Computed values

Q: What does r²SCANh give for Mg8BeZn7Si16As32 (I-4)?
A: The formation energy is -0.4 eV/atom.